First-principles data

With HSE06 (partly with r2SCAN force constants) + T-matrix and Boltzmann transport, we obtain for B on Mg's site in MgO (Fm-3m) (charge +1, B relaxed off the site, no free-carrier scattering, 1e20 defects/cm³) (remark: the same calculation in r2SCAN missed its lab check on dopants that give free carriers; the defect's scattering is probably a little low) a lattice thermal conductivity at 300 K (free paths limited by boundaries to 20 nm) of 15.6 W/(m K), a lattice thermal conductivity at 300 K (free paths limited by boundaries to 100 nm) of 24.0 W/(m K) and a lattice thermal conductivity at 300 K (free paths limited by boundaries to 1000 nm) of 32.6 W/(m K).
With r2SCAN+rVV10//rev-vdW-DF2, we obtain for Al(CH3CH(CH2)CH3)2(acac)/Al3Sc(111) (Al/Sc-terminated) (acac: acetylacetonate) (remark: the same calculation in rev-vdW-DF2 missed its lab check) an adsorption energy (negative if bound) of -1.70 eV and a formation energy (against Al(s), CH4(g), H2O(g) and H2(g)) of 8.07 eV.
Calculations on an O atom (bonded to 2 In and 1 Ga at 1.80 to 2.29 Å) in low-density amorphous structure of InGaZnO4 at 4.75 grams per cubic centimetre (quenched, defect-free, sample ID 6) with LAK on r2SCAN geometries (remark: such values missed their lab check; a learned potential made the glass) yield a quadrupole coupling C_Q of ¹⁷O of -4.77 MHz.
With r2SCAN+rVV10//rev-vdW-DF2, we obtain for the reaction CH3CHCH2* → CH3CHCH* + H* on Si-terminated PtSi(011) (axes b < a < c) (remark: not checked against measurements) a reaction energy (each species adsorbed separately) of 0.22 eV.